First-principles data

Calculations on La2HfN2S2 (space group I4/mmm, #139) with MACE-MPA-0 (machine-learned potential) yield a volume per atom of 18.8 Å³/atom.

With r2SCAN+D3(BJ), we obtain for Ti3SSe3Te2 (space group P3m1, #156) a volume per atom of 23.1 Å³/atom.

With DFT (PBEsol), we obtain for Mg4Co (space group Ibam) (remark: doubtful) a magnetic moment of 0.19 μ_B/atom.

Calculations on LaSO (space group Cmce) with AM05 (remark: doubtful: it includes the strain energy of another functional's geometry) yield a ΔHf of -2.58 eV per atom.

Calculations on BaSrGeS4 (space group P21/m, #11) with HLE16 (remark: doubtful) yield a conduction-band effective mass of 1.63 m₀.

Calculations on Mg2AsN3 (space group Cmce, #64) with DFT (PBEsol) yield an orientationally averaged effective hole mass (harmonic average) of 0.958 m₀.

Calculations on La2MnZnAs2Se2 (space group P-4m2) with HSE06 hybrid DFT (remark: not the ground state; doubtful: it includes the strain energy of another functional's geometry) yield a ΔHf of -1.05 eV per atom.

With r2SCAN meta-GGA, we obtain for Ta3CoNi2Si3 (space group P3m1) a ΔHf of -0.10 eV per atom.

With MACE-MPA-0 (machine-learned potential), we obtain for V6MoFe (space group Cmmm) a θD from elastic constants of 433.7 K.

With DFT (PBEsol), we obtain for VWFe2Co8 (space group P-4m2, #115) (remark: doubtful) a density of 10.16 g cm⁻³, an average nearest-neighbor distance of 2.398 Å, an a of 4.557 Å, a unit-cell parameter c of 12.88 Å and an average distance from the V site to its 16 nearest neighbors of 2.698 Å.

Calculations on La4PTe2Se (space group P2/m, #10) with DFT (PBEsol) yield a volume per atom of 29.7 Å³/atom.

Calculations on NbMoRuPt (space group F-43m, #216) with PET-OMat-S (machine-learned potential) yield a volume per atom of 15.9 Å³/atom.